Simulation summary

| Compound | Space group | System | Theory | Remark | Result |
|---|---|---|---|---|---|
| α-bismuth orthoarsenate | - | tin-for-bismuth substitution, under the most favorable growth conditions for the defect | r2SCAN with HSE06 band edges | - | energy of formation for net charge +1 with the electron chemical potential at the VBM -0.83 eV |
| magnesium carbodiimide | R-3m | cerium-for-magnesium substitution, under the most favorable growth conditions for the defect | r2SCAN with HSE06 band edges | - | energy of formation for net charge 0 with the electron chemical potential at the VBM 2.94 eV |
| SbO(AsO4) | P2_12_12_1 | arsenic-on-antimony antisite, under the most favorable growth conditions for the defect | r2SCAN with HSE06 band edges | - | energy of formation for net charge +1 with the electron chemical potential at the VBM -0.76 eV; energy of formation for net charge 0 with the electron chemical potential at the VBM 0.33 eV |
| K2Zn(H2P2O7)2·2H2O | P-1 | manganese-for-zinc substitution, under the most favorable growth conditions for the defect | r2SCAN with HSE06 band edges | - | energy of formation for net charge 0 with the electron chemical potential at the VBM 0.18 eV |
| RbSn2(PO4)3 | R-3 | rubidium self-interstitial, under the most favorable growth conditions for the defect | r2SCAN with HSE06 band edges | - | energy of formation for net charge +1 with the electron chemical potential at the VBM -1.19 eV |
| calcium silicon nitride | Pbca | nitrogen self-interstitial, under the most favorable growth conditions for the defect | r2SCAN with HSE06 band edges | further charges may be stable | energy of formation for net charge +3 with the electron chemical potential at the VBM 1.10 eV |
| chalcopyrite ZnSiAs2 | I-42d | Al on Zn's site, in the growth that favours it most | r2SCAN with HSE06 band edges | further charges may be stable | energy of formation for net charge -1 with the electron chemical potential at the VBM 3.28 eV |
| Bi14Mo5O36 | C2 | niobium-for-molybdenum substitution, Wyckoff position 4c at (0.16, 0.52, 0.9), growth conditions giving the defect its lowest formation energy | r2SCAN with HSE06 band edges | further charges may be stable | energy of formation for net charge -1 with the electron chemical potential at the VBM 2.00 eV |
| Au2O(SeO3)2 | Pba2 | gadolinium-for-gold substitution, assuming phase equilibrium with the bulk decomposition products | r2SCAN+rVV10 with HSE06 band edges | further charges may be stable | energy of formation for net charge 0 with the electron chemical potential at the VBM 1.76 eV |
| Si2ON2 | Cmc21 | Nb on Si's site, in the growth that favours it most | r2SCAN with HSE06 band edges | - | energy of formation for net charge +1 with the electron chemical potential at the VBM -0.42 eV; energy of formation for net charge 0 with the electron chemical potential at the VBM 2.89 eV; energy of formation for net charge -1 with the electron chemical potential at the VBM 7.67 eV; energy of formation for net charge -2 with the electron chemical potential at the VBM 13.20 eV; energy of formation for net charge -3 with the electron chemical potential at the VBM 19.58 eV |
| Ca3BN3 | P4/mmm | B vacancy, in the growth that favours it most | r2SCAN with HSE06 band edges | - | energy of formation for net charge +1 with the electron chemical potential at the VBM 1.63 eV |
| tungstia | P2_1/c | hydrogen-for-oxygen substitution, 4e position (0.04, 0.54, 0.28), grown under conditions most conducive to this defect | r2SCAN with HSE06 band edges | further charges may be stable | energy of formation for net charge +1 with the electron chemical potential at the VBM -0.84 eV |
| gallium orthoniobate | C2/m | chlorine-for-oxygen substitution, 4i site at (0.14, 0, 0.02), under the growth conditions most favorable for the defect | r2SCAN with HSE06 band edges | - | energy of formation for net charge +1 with the electron chemical potential at the VBM -2.19 eV; energy of formation for net charge 0 with the electron chemical potential at the VBM 1.99 eV |
| potassium triniobate | Cmcm | oxygen self-interstitial, under the most favorable growth conditions for the defect | r2SCAN with HSE06 band edges | - | energy of formation for net charge +1 with the electron chemical potential at the VBM 0.00 eV |
| potassium monouranate | I4/mmm | samarium-for-uranium substitution, under the most favorable growth conditions for the defect | r2SCAN with HSE06 band edges | - | energy of formation for net charge -1 with the electron chemical potential at the VBM 4.62 eV; energy of formation for net charge -2 with the electron chemical potential at the VBM 6.27 eV; energy of formation for net charge -3 with the electron chemical potential at the VBM 9.40 eV |
| C18H18Br2N2 | P2_1/c | phosphorus-for-nitrogen substitution, assuming phase equilibrium with the bulk decomposition products | r2SCAN+rVV10 with HSE06 band edges | Its formation energy is below zero at every Fermi level, so either the crystal takes up this defect in bulk, or a competing phase that would limit it isn't listed | energy of formation for net charge +1 with the electron chemical potential at the VBM -0.08 eV; energy of formation for net charge 0 with the electron chemical potential at the VBM -0.15 eV |